Calculated properties

Calculations on monoclinic SrTeF6 (#12) with HSE yield a shortest interatomic contact of 2.071 Å.
Calculations on tetragonal Sc4PdAg3 (#123) with GGA-PBEsol (remark: without LO-TO splitting) yield a top zone-centre optical mode of 236 1/cm.